First-principles data

At the r²SCAN level, Al self-adatom on fcc Al(331) (supercell enlarged to 135 sites, unreconstructed) (remark: not checked against measurements) shows an energy of formation, E_f, measured from the bulk of 0.19 eV. According to r2SCAN+rVV10//rev-vdW-DF2, RuH(PF3)4 on the Ru/Si-terminated CsCl-type RuSi(110) surface (remark: the same calculation in rev-vdW-DF2 missed its lab check; some starts fell apart, so it may be short-lived) has a ΔE_form (ref. Ru(s), HF(g), PH3(g), H2(g)) of -9.81 eV.